Calculated properties

* NiMnTc2O6 (#146): r2SCAN linear response linear-response spin-wave stiffness constant 2767 meV Å²